DFT results

Re4Co3Ru [P-6m2, #187]; r2SCAN, with independent particles; extinction coefficient k of the film at 248 nm 3.55; film refractive index at 248 nm 1.64
Re3H [Immm, #71]; r2SCAN, with independent particles; extinction coefficient k of the film at 248 nm 3.26; film refractive index at 248 nm 3.03
Ti3RuO8 [P2/m, #10]; r2SCAN+U with the gap of HSE06, with independent particles; extinction coefficient k of the film at 248 nm 1.07; film refractive index at 248 nm 2.87
KBaPb2Hf2TiTaS12 [P-1, #2]; r2SCAN with the gap of HSE06, with independent particles; extinction coefficient k of the film at 248 nm 1.63; film refractive index at 248 nm 2.73
CoSbS [P2_13, #198]; r2SCAN+rVV10 with the gap of HSE06, with independent particles; extinction coefficient k of the film at 248 nm 2.69; film refractive index at 248 nm 2.52
Ca2Ir2O7 [Fd-3m]; r2SCAN, with independent particles; extinction coefficient k of the film at 248 nm 1.08; film refractive index at 248 nm 1.77
Pt5P5HS5Cl2 [Pc, #7]; r2SCAN with the gap of HSE06, with independent particles; extinction coefficient k of the film at 248 nm 1.72; film refractive index at 248 nm 2.64
Li16Al4SiTe12 [I23]; r2SCAN with the gap of HSE06, with independent particles; extinction coefficient k of the film at 248 nm 1.91; film refractive index at 248 nm 2.95
Bi6O6TeBr4 [I4/mmm]; r2SCAN with the gap of HSE06, with independent particles; extinction coefficient k of the film at 248 nm 1.61; film refractive index at 248 nm 2.83
Zr8N7 [C2/m]; r2SCAN, with independent particles; extinction coefficient k of the film at 248 nm 1.05; film refractive index at 248 nm 2.27
β-NbON; r2SCAN with the gap of HSE06, with independent particles; extinction coefficient k of the film at 248 nm 1.52; film refractive index at 248 nm 3.04
Ca3La3Bi2Te4 [P-3m1, #164]; r2SCAN, with independent particles; extinction coefficient k of the film at 248 nm 1.92; film refractive index at 248 nm 2.53